Computed values

BAs [F-43m, #216], shifted (110) antiphase boundary, repeat distance 31 Å | r2SCAN meta-GGA (remark: not checked against measurements) | theoretical band-gap shrinkage 0.192 eV | valence band maximum relative to that of the perfect crystal 0.111 eV | conduction-band-edge shift with respect to the defect-free crystal, ΔE<sub>CBM</sub> -0.082 eV